Calculated properties

Compound; Space group; System; Functional; Mean nearest-neighbour (NN) spacing [angstrom]; z_max − z_min of the slab's atomic positions [angstrom]; Shortest interatomic distance [angstrom]
Y5Ir2(001) slab; C2/c, #15; 7.1 Å film; r2SCAN; 2.717; 5.749; 2.663
ordered Zr2.5Ti0.5Zn2(110) slab; P4/mmm, #123; 6.9 Å film; r2SCAN; 2.817; 4.815; 2.750